Calculated properties

r2SCAN meta-GGA gives Ba2Mo3N7 in P-421m a formation energy per atom of -0.8 eV/atom.

LAK predicts that LiSnP in P63mc has a formation energy per atom of -0.3 eV/atom.

r2SCAN meta-GGA predicts that Ta4Ni2H3 in P-4m2 has a formation energy per atom of -0.2 eV/atom.

r²SCAN+rVV10 gives Li5Pt2 in P4/mbm a formation energy per atom of -0.4 eV/atom.

r²SCAN+rVV10 predicts that Be2GeF6 in C2 has a formation energy per atom of -3.0 eV/atom.

r²SCAN+rVV10 gives Na2PdH4 in I4/mmm a formation energy per atom of -0.3 eV/atom.

DFT (PBEsol) predicts that ThIr3P in I4mm has a formation energy per atom of -0.9 eV/atom.

r2SCAN meta-GGA gives ZrTi6Nb in R3m a formation energy per atom of 0.1 eV/atom.

r2SCAN meta-GGA predicts that Ga3Al2SiSb4 in P1 has a formation energy per atom of -0.1 eV/atom.

r2SCAN meta-GGA gives BaPaO2N in P4/mbm a formation energy per atom of -3.0 eV/atom.

r²SCAN+rVV10 predicts that In2ZrBr6 in Fm-3m has a formation energy per atom of -1.2 eV/atom.

r2SCAN meta-GGA predicts that BiScWO6 in P3 has a formation energy per atom of -2.5 eV/atom.

r²SCAN+rVV10 gives In2Sn17 in C2 a formation energy per atom of 0.1 eV/atom.

DFT (PBEsol) gives KTh2N3 in Immm a formation energy per atom of -1.2 eV/atom.

r2SCAN meta-GGA gives AlHf4N3 in P63/mmc a formation energy per atom of -1.5 eV/atom.

r2SCAN meta-GGA gives NbO2 in P63/mmc a formation energy per atom of -2.4 eV/atom. When NbO2 (I41/a) is measured, the formation enthalpy is -795.7 kJ/mol (298 K).

r2SCAN meta-GGA predicts that Zr3Sn in Cmcm has a formation energy per atom of -0.4 eV/atom.

HSE06 hybrid DFT predicts that Li2Mg2O3 in P-3m1 has a formation energy per atom of -2.2 eV/atom.

HSE06 hybrid DFT predicts that Cs4NaBiSe in R3m has a formation energy per atom of -0.7 eV/atom.

r2SCAN meta-GGA predicts that pyrochlore Sm2Hf2O7 has a formation energy per atom of -3.8 eV/atom.

r2SCAN meta-GGA gives Sc2TcPt in P4/mmm a formation energy per atom of -0.8 eV/atom.

r²SCAN+rVV10 predicts that Cs2AgAlF6 in R-3m has a formation energy per atom of -3.1 eV/atom.

r²SCAN+rVV10 predicts that HgPb5Bi2 in Pmmm has a formation energy per atom of 0.0 eV/atom.

r²SCAN+rVV10 predicts that Pb3InS3Br in P3m1 has a formation energy per atom of -0.7 eV/atom.

r2SCAN meta-GGA predicts that Cu3TaPdTe4 in P-43m has a formation energy per atom of -0.2 eV/atom.

DFT (PBEsol) gives CaAgAl2 in R-3m a formation energy per atom of -0.3 eV/atom.

r2SCAN meta-GGA gives NaPb7S8 in P4/mmm a formation energy per atom of -0.7 eV/atom.

HSE06 hybrid DFT gives TaO(PO4) in Cc a formation energy per atom of -2.7 eV/atom.

r2SCAN meta-GGA predicts that LiRuCuSi in P42/mmc has a formation energy per atom of -0.4 eV/atom.

HSE06+D3 predicts that CaGaF5 in C2/c has a formation energy per atom of -3.4 eV/atom.

r²SCAN+rVV10 predicts that NaLi3Zn2Cl8 in R-3m has a formation energy per atom of -1.8 eV/atom.

r2SCAN meta-GGA predicts that Ti2O3(TeO3) in P31m has a formation energy per atom of -2.5 eV/atom.